Computed values

[HSE06 ΔSCF] model 3 of the SiO2/Si(001) interface, O atom (bonded to 2 Si at 1.61 to 1.65 Å with an angle of 162°; 4.6 Å from the defect's centre; 0.6 Å into the amorphous SiO2 from the interface) at a Si vacancy with added H (charge +1; 3.1 Å into the Si from the interface) in a stack (remark: atoms' shifts narrowly missed their lab check; one small model of the interface; atoms move off their sites): core-level O 1s binding-energy shift (relative to the same atom without the defect) = 1.05 eV
[LAK on r2SCAN geometries] amorphous multicomponent oxide with In, Ga and Zn cations in a mole ratio of 1:1:4, Zn atom (bonded to 4 O at 1.99 to 2.08 Å), quenched, defect-free, sample ID 6 (remark: such values missed their lab check; a learned potential made the glass): quadrupole coupling C_Q of ⁶⁷Zn = 11.0 MHz
[r2SCAN on HSE06 geometries] MgO, Pd_Mg defect, charge +1, spin 1/2, about D4h symmetry, nucleus: O with 1 Pd at 2.05 Å and 5 Mg at 2.12 to 2.19 Å, 2.05 Å from the atom with the most spin, mean of 4 alike: quadrupole coupling eQVzz/h of ¹⁷O = -5.90 MHz, net spin on the atom (in its Voronoi cell) = 0.015 electrons
[PBEsol on HSE06 geometries] HfZrO4 (space group #7), Ag_Hf defect, polar orthorhombic phase, Hf and Zr in alternate (001) planes, charge +1, spin 1, about C1 symmetry, nucleus: O with 1 Ag at 2.06 Å, 1 Hf at 2.20 Å and 2 Zr at 2.20 to 2.34 Å, 2.52 Å from the atom with the most spin (remark: a lower, rearranged state exists): isotropic ¹⁷O hyperfine coupling a = -7.67 MHz, axial ¹⁷O hyperfine coupling b (A∥ = a + 2b) = -5.37 MHz, quadrupole coupling eQVzz/h of ¹⁷O = -5.15 MHz, net spin on the atom (in its Voronoi cell) = 0.090 electrons
[G0W0@ωB97X-D3(BJ)//ωB97X-D3(BJ)] gaseous AlMe2(hfac), name: (hexafluoroacetylacetonato)dimethylaluminium: binding energy of occupied level 1 (counted from the highest, with levels of like energy grouped) = 9.9 eV
[r2SCAN with a full core hole] a-InZnO (In:Zn = 1:1), hydroxyl's O at interstitial H (charge +1) (remark: such values missed their lab check; a learned potential made the glass; some sites aren't minima in HSE06; some sites include a lasting rearrangement of the glass): onset of the O K-edge absorption (where the cross-section reaches 0.25 Mb, with 1 eV broadening, calibrated to ZnO's measured peak, mean over 28 sites) = 533.16 eV, onset of the O K-edge absorption (where the cross-section reaches 0.25 Mb, with 1 eV broadening, calibrated to ZnO's measured peak, lowest of 28 sites) = 532.30 eV, onset of the O K-edge absorption (where the cross-section reaches 0.25 Mb, with 1 eV broadening, calibrated to ZnO's measured peak, highest of 28 sites) = 533.90 eV, scatter (1σ) of the onset of the O K-edge absorption (over 28 sites) = 0.42 eV, onset of the O K-edge absorption (where the cross-section reaches 0.25 Mb, with 1 eV broadening, calibrated to ZnO's measured peak, mean over the 9 sites where it's bonded to 2 In and 1 Zn) = 533.07 eV, onset of the O K-edge absorption (where the cross-section reaches 0.25 Mb, with 1 eV broadening, calibrated to ZnO's measured peak, mean over the 8 sites where it's bonded to 3 In) = 532.86 eV
[ωB97M-V/SMD//B3LYP-D4] second transition state in the aqueous cleavage of the Si-O bond of Si(OH)2-O in the ring Si(OH)2O(SiH2O)2 (a cluster model of strained SiO2) by HF with H3PO4, 3 further explicit waters, etchant at 1 mol/L, its parts already together, associative path; at this point: Si-O breaks and H transfer: Si-O Wiberg bond order (bond to the leaving group) = 0.37, intrinsic atomic orbital charge on the central Si = 1.92 e, intrinsic atomic orbital charge on the leaving O = -0.92 e
[r2SCAN+rVV10] amorphous phase of GeO2, reaction Ge-O + CH3OH → Ge-OCH3 + H-O of one molecule with one Ge-O bond, for one representative 1.76 Å Ge–O bond, attacked Ge coordinated by 4 O, leaving O by 2 Ge, Ge–O–Ge angle 116° (remark: this method missed its lab check on reaction energies; a learned potential made the glass): reaction energy (from the free gas and the empty glass, negative if favourable) = 0.17 eV
[r²SCAN] symmetric tilt boundary on the (20-25) plane of hcp hafnium, rotation axis [1-210] (remark: a lower structure may exist): shortest Hf-Hf distance = 2.95 Å
[HSE06] t-ZrO2, Cd_Zr defect (remark: a further charge may be stable): highest stable charge = 0.00 e, lowest stable charge = -2 e
[PBEsol on r2SCAN geometries] P on Ta's site in amorphous Ta4N5, mean over sites (remark: not checked against measurements; a learned potential made the glass; only 1 site gave a value; sites were chosen for an easy hop of the host's atom): binding energy to a neighbouring Ta vacancy (positive if they attract) = 0.02 eV, activation energy of the vacancy hop relative to Ta's own (barrier difference less binding) = 0.25 eV
[LC-ωPBE-D3(BJ)/SMD//B3LYP-D4] F⁻-induced Si–Si bond scission in the silicon model cluster Si(SiH3)(OH)2–SiH3 in water, with 6 extra explicit water molecules and 1 M etchant, via an associative route (remark: this method missed its lab check): Gibbs energy of the product complex relative to the separated reactants (25 °C) = -85.6 kJ/mol
[rev-vdW-DF2] the reaction SiH3CH3* → CH3* + SiH3* on Si-terminated C54-TiSi2(111) precovered with 4.4 CH3CH(CH3)O per nm², 1.36 nm² cell (remark: this method missed its lab check on clean surfaces' barriers; the layer has a lower arrangement that the search missed; the surface itself rearranges; counts from the reactant's rearranged layer; the top may be too high, as its layer is in a higher form than the reactant's; the search may have missed a lower arrangement of the layer): energy of the transition state relative to the gas-phase reactant = 1.74 eV
[RPBE//r2SCAN+rVV10] bare (111) facet of bixbyite-structured Y2O3, reaction Y* + CH3COOH(g) → Y(CH3COO)* + H* (on O) at a top Y atom (originally bonded to 5 O), simulation cell with a 1.94 nm² cross-section parallel to the surface (remark: not checked against measurements; a state may be metastable): reaction energy of the ligand's uptake = -1.81 eV
[HSE06] C-for-Si substitution in the near-interface region of the SiO2/4H-SiC(11-20) stack, depth 6.8 Å in 4H-SiC, interface 1 (remark: one site in one model; shallow levels aren't counted): stable charge across the gap of 4H-SiC = 0.00 e
[r2SCAN ΔSCF on r2SCAN+rVV10 geometries] Al(111) (clean surface), C atom (bonded to 3 H and N; one of 8 alike) of intact adsorbed Ti(NMe2)4, areal coverage of 0.91 per square nanometer (remark: not checked against measurements; partly dissociated, with a bond stretched by over 18%): core-level C 1s binding-energy shift (relative to C bonded to 3 H and N in gaseous Ti(NMe2)4, a mean over 8 such atoms, after adding the adsorbate-free surface's work function) = -0.96 eV, initial-state part of the C 1s shift (relative to C bonded to 3 H and N in gaseous Ti(NMe2)4, a mean over 8 such atoms, after adding the adsorbate-free surface's work function) = 1.02 eV, final-state (screening) part of the C 1s shift (relative to C bonded to 3 H and N in gaseous Ti(NMe2)4, a mean over 8 such atoms, after adding the adsorbate-free surface's work function) = -1.98 eV
[r2SCAN+rVV10//rev-vdW-DF2] SiHI2 at Ni-terminated Ni2Si(100) (δ phase, b < a < c axis convention) precovered by 5.7 I per nm², 1.05 nm² of surface per periodic cell (remark: the same calculation in rev-vdW-DF2 missed its lab check on clean surfaces): formation energy (against HI(g), SiH4(g) and H2(g)) = -2.62 eV
[HSE06 at r2SCAN's lattice] GaN, N_i–Sc_Ga pair, charge -1, C1 symmetry, local vibrational mode: the 2nd highest of 5 (remark: the structure may be metastable in r2SCAN): harmonic wavenumber = 828 cm-1
[r2SCAN+rVV10] α-cristobalite SiO2(101) with 4.9 single silanols per nm², N atom (in C4H12NO3Si; bonded to 2 C and Si; accepting an H bond from O) of the adsorbed product of the step O-SiH2(NEt2)* + O3 → O-SiH(NEt2)(OOOH)* (earlier: SiH2(NEt2)2 binds at O-H and loses NEt2 as HNEt2), coverage 0.61 per nm² (remark: the product may have lower forms): bond length N-C = 1.48 Å, bond length N-Si = 1.72 Å, hydrogen-bond length from H to its acceptor (accepted from O) = 1.77 Å, height above the adsorbate-free surface's top heavy atom = 1.8 Å
[PBEsol] β-Si3N4(0001) surface terminated with 6.0 NH2 and 6.0 NH per nm², band of the N-H stretch of weakly hydrogen-bonded NH bonded to two Si (one mode per cell) at the reacting site after the step N-H* + Ru(EtCp)(dmpd) → N-Ru(EtCp)* + Hdmpd (dmpd = 2,4-dimethylpentadienyl), cell covering 1.5 square nanometres (remark: not checked against measurements; the product may have lower forms; rough, from few k-points): infrared intensity (per cell, summed over both in-plane directions) = 330 km/mol
[HSE06 ΔSCF on r2SCAN+rVV10 geometries] bare GaAs(110), C atom (bonded to 3 C) of intact adsorbed Pt(MeCp)Me3, coverage 0.74 per nm² (remark: not checked against measurements; partly dissociated, with a bond stretched by over 18%): core-level C 1s binding-energy shift (relative to C bonded to 3 C and Pt in gaseous Pt(MeCp)Me3) = -1.30 eV
[DD-r2SCAN] Ge, F_i–S_Ge pair, total spin moment of 1 μB in the 0 charge state and 0 μB in the -1 charge state (remark: one charge is never the lowest (negative U); it has rearranged away from the named sites; from an extrapolated curve; such values missed their lab check): relaxation energy (charge -1, from the geometry of charge 0) = 0.34 eV
[r²SCAN] beta-Ga2O3, Os_Ga defect, Ga site with 6 O ligands, mean bond length 2.00 Å, net spin moment 3 μB when the charge is +2 and 2 μB when it is +1 (remark: such barriers missed their lab check, and real ones can be far lower): Marcus capture barrier (electron capture at charge +2) = 0.31 eV
[HISS + transition-state theory with r2SCAN prefactors] interstitial Cl in amorphous In-Ga-Zn oxide (In:Ga:Zn = 2:1:1), mean over sites (remark: a learned potential made the glass; not checked against measurements; a lower hop is often missed; one hop doesn't show how mobile it is): log10 of the lowest-barrier hop's rate per second (charge -1, Cl moves to another place, at 100 °C) = -10.0, log10 of the lowest-barrier hop's rate per second (charge -1, Cl moves to another place, at 250 °C) = -3.3, log10 of the lowest-barrier hop's rate per second (charge -1, Cl moves to another place, at 400 °C) = 0.4
[r2SCAN+rVV10] (110)-oriented RuAl with a clean surface, etch step CH3Cl(g) → CH3 (on 1 Al and 2 Ru) + Cl (on 2 Ru) (CH3Cl breaking its C-Cl bond), simulation cell with a 1.00 nm² cross-section parallel to the surface (remark: not checked against measurements; r2SCAN+rVV10's magnetism here may be an artefact): adsorption energy before reaction (negative if bound) = -0.79 eV
[r2SCAN+rVV10//rev-vdW-DF2] Rh(CH2CHCH2)3 on Rh(111) (remark: the same calculation in rev-vdW-DF2 missed its lab check on binding energies; the slab's lower magnetic state isn't used): harmonic free energy of adsorption at 10 Pa (200 °C) = -1.01 eV, harmonic free energy of adsorption at 10 Pa (300 °C) = -0.73 eV, harmonic free energy of adsorption at 10 Pa (400 °C) = -0.46 eV
[PBEsol on HSE06 geometries] hafnon (HfSiO4), H_i–Si_Hf pair, charge 0, spin 1/2, about C1 symmetry, nucleus: Si with 3 O at 1.68 to 1.74 Å, part of the defect and with the most spin (remark: this charge is never the stable one): net spin on the atom (in its Voronoi cell) = 0.523 electrons
[RPBE] single Pt adatom on Cu(111) with both in-plane lattice constants reduced by 1.5% (remark: the same calculation in r2SCAN+rVV10 missed its lab check on metal adatoms): adsorption energy from the free atom (negative if bound) = -3.789 eV
[PBEsol] OH-terminated amorphous HfO2 (6.7 OH nm⁻²), band of the Hf-Cl stretch of Cl bonded to Hf (one mode per cell) at the reacting site after the step O-H* + O-HfCl3* → (O)2HfCl2* + HCl (earlier: HfCl4 binds at O-H and loses Cl as HCl), cell covering 1.2 square nanometres (remark: not checked against measurements; one small patch, and a learned potential made the glass; the product may have lower forms; less sure, as it couples to atoms that were held): infrared intensity (per cell, field normal to the surface) = 14 km/mol
[r2SCAN+rVV10] 7-cation-layer free-standing (0001) slab of hexagonal wurtzite ZnO (P63mc), 2×2 surface unit cell (36 Å²) with 2 each of OH⁻ and H⁺ adsorbed on the positive and negative sides, respectively (remark: not checked against measurements; sensitive to the arrangement of H; the k-mesh can miss a band edge): electron affinity (from the bulk band edge, polarization's positive face) = 3.19 eV, electron affinity (from the bulk band edge, polarization's negative face) = 3.60 eV
[r2SCAN-D4/SMD//B3LYP-D4] Si–N bond cleavage by H3PO4 at SiF2-NH in the SiF2NH(SiH2NH)3 ring (silicon nitride cluster model) in aqueous solution, with 3 extra explicit water molecules and 1 M etchant, via an associative route (remark: this method missed its lab check; ωB97M-V's Si-N barriers are far below those from measured etch rates): Gibbs energy barrier at 25 °C (largest rise from the reactants or any minimum reached first) = 45.7 kJ/mol, log10 of the Eyring rate per bond in s⁻¹ (25 °C, 1 mol/L of etchant) = 4.8
[ωB97M-V//ωB97X-D3(BJ)] gas-phase dissociative electron attachment e⁻ + Se(NEtMe)2 → Se(NEtMe) + NEtMe⁻ (remark: not checked against measurements): thermochemical threshold energy at 0 K = 1.18 eV